Simulation summary

crystal  symmetry  system  functional  remark  result
CuCl2 bulk  C2/m  etch reaction CuCl2(s) + HI(g) → CuClI(g) + HCl(g)  rev-vdW-DF2//r²SCAN+rVV10  only r2SCAN+rVV10 has a lab check's verdict; its electronic state is in doubt  overall reaction energy per atom removed 1.12 eV
TiSi  Pnma  interstitial oxygen (O_i) diffusion, at the top of the highest barrier on the 3D diffusion pathway, 1 Si and 2 Ti neighboring O  DFT (r2SCAN)  -  Bader charge of O -1.58 e; Bader volume of O 10.4 Å³
diamond cubic Si  Fd-3m  carbon-antimony pair (C_i–Sb_Si), charge -1, Cs symmetry, local vibrational mode: the 2nd highest of 3  HSE06 at r²SCAN's lattice  -  harmonic wavenumber (64-site cell, one k-point) 853 cm-1
Mg_5 cluster on graphene  -  most stable configuration found, no reaction with the surface  rev-vdW-DF2  the same calculation in r2SCAN+rVV10 missed its lab check; a larger cell may hold a lower, longer shape; a cluster came too near its periodic image  binding energy per atom against isolated adatoms (positive if bound) 0.22 eV; energy to detach one atom as an isolated adatom 0.26 eV; energy per atom relative to the bulk metal 0.99 eV; binding energy per atom against free atoms (positive if bound) 0.38 eV; energy to split into adsorbed clusters of 3 and 2 atoms 0.86 eV
tetragonal-phase ZrO2 with space group P42/nmc  -  polar-phase (011) in-plane lattice, ε_∥ = +3%, this phase in its lowest-energy epitaxial orientation  DFT (LDA)  the same calculation in r2SCAN+rVV10 missed its lab check; the tetragonal cell is distorted, and is tetragonal only on average; linear only in small fields  mean static permittivity (at fixed strain) 32.2; static permittivity normal to the film (at fixed strain, with its fourfold axis in the film's plane) 33.0; lowest principal static permittivity (at fixed strain) 19.4; middle principal static permittivity (at fixed strain) 33.0; highest principal static permittivity (at fixed strain) 44.1
4H-SiC  P63mc  Co on Si's site, 4H polytype, hexagonal (h) Si site, charge -2, 3 unpaired electrons  DFT (PBEsol)  from a small supercell, whose images affect the defect strongly  on-site force constant of Co (softest direction) 13.9 eV/Å²; on-site force constant of Co (intermediate direction) 13.9 eV/Å²; on-site force constant of Co (stiffest direction) 14.0 eV/Å²
OH/H2O-terminated AlN(0001) (3:1 ratio, all surface Al atoms capped)  -  band of the torsion of OH2 bonded to Al (mixed with the Al-O stretch of OH bonded to Al; bend of OH bonded to Al; one mode per cell), 1.0 nm² per periodic cell  r²SCAN+rVV10  the slab has an unscreened polarization field; noisy force constants  share of the named motion in the band 39 %
amorphous SiO2 with 4.1×10¹⁴ OH/cm²  -  trimethylaluminium adsorbed, in-plane cell area 1.45 nm²  optB88-vdW//r²SCAN+rVV10  not checked against measurements; one patch of a glass that a learned potential made; the slab has a lower form  molecular adsorption energy (negative if bound) -1.08 eV
the gas-phase addition WO2Cl2 + H2 → W(OH)2Cl2  -  -  PW6B95-D3(BJ)//ωB97X-D3(BJ)  not checked against measurements; strong spin-orbit coupling is left out  reaction enthalpy at 298 K 107.5 kJ/mol
reaction Ru(C2H5)(Cp)* → Ru(Cp)* + C2H5* on Ru(0001)  -  -  r²SCAN+rVV10//rev-vdW-DF2  this method puts whole depositions too far uphill  reaction energy (each species adsorbed separately) -0.59 eV
Be  P6_3/mmc  (01-12) facet, 15.8 Å thick slab, cleaved between atomic layers 0.44 Å apart, reconstructed in a 2.26 × 10.60 Å surface cell, Be atom 1.47 Å below the topmost atom  DFT (r2SCAN)  -  shortest Be-Be distance 2.167 Å
an O vacancy in amorphous In-Ga-Zn oxide (In:Ga:Zn = 5:1:3)  -  168-atom sample no. 4  HSE06 (relaxed in HSE06)  a learned potential made the glass; not checked against measurements; corrected for the glass's own relaxation  long-range migration barrier from the deepest site (charge +2) 1.71 eV